DFT results

Calculations on the (010) 180° domain wall in orthorhombic Pca21 HfO2 (with the tetragonal pattern kept and the polar layers shifted by half a cell, strained across the polar axis by +3% along a and 0% along b) with HSE06 on r2SCAN+rVV10 geometries (remark: not checked against measurements) yield a domain wall energy of 193.1 mJ/m². Calculations on the 180° domain wall on (10-10) in wurtzite CuBr (the zigzag inversion boundary IDB*) with RPA@r2SCAN on r2SCAN+rVV10 geometries (remark: not checked against measurements; the functionals may have ended in unlike forms of the wall; a lower form on the path isn't counted; in a short cell, with convergence untested) yield a domain wall energy of 90 mJ/m². With r2SCAN on r2SCAN+rVV10 geometries, we obtain for the 180° DW on (10-10) in wurtzite-type Al0.667Ca0.167Hf0.167N (the zigzag inversion boundary IDB*, one random arrangement of 216 sites) (remark: not checked against measurements) a domain wall energy of 135 mJ/m² and a mean ΔEDW,mig (flat wall, single step) of 378 mJ/m². With DFT (r2SCAN), we obtain for the 180° DW parallel to (11-20) in R3c LiNbO3 (the Y wall, at -2% biaxial strain across the polar axis) (remark: not checked against measurements) a domain wall energy of 186.7 mJ/m², a domain-wall migration barrier per unit area of 45.3 mJ/m² and a polarization change from one side of the DW to the other of 175.0 μC/cm2. With r2SCAN+rVV10, we obtain for the 180° domain wall on (11-20) in wurtzite Al0.083In0.917N (the armchair inversion boundary, one random arrangement of 240 sites) (remark: not checked against measurements) a domain wall energy of 269 mJ/m² and a mean ΔEDW,mig (flat wall, single step) of 222 mJ/m². Calculations on the (010) 180° domain wall in orthorhombic Pca21 Zr0.875Ti0.125O2 (with the tetragonal pattern reversed and the polar layers in register, which is locally Pbca, one random arrangement of 168 sites) with LDA on r2SCAN+rVV10 geometries (remark: not checked against measurements) yield a domain wall energy of -12 mJ/m² and a ⟨Eb⟩ for one-step motion of a flat wall, oxygen crossing the cation plane of 180 mJ/m². Calculations on the 180° DW on (10-10) in wurtzite-type AgI (the zigzag inversion boundary IDB*, at +3% biaxial strain across the polar axis) with r2SCAN+rVV10 (remark: not checked against measurements; the functionals may have ended in unlike forms of the wall) yield a domain wall energy of 4 mJ/m². Calculations on the 180° domain wall on (010) in polar orthorhombic (Pca21) ZrO2 (with the tetragonal pattern reversed and the polar layers in register, which is locally Pbca, strained across the polar axis by +3% along a and 0% along b) with HSE06 on r2SCAN+rVV10 geometries (remark: not checked against measurements) yield a domain wall energy of 54.1 mJ/m².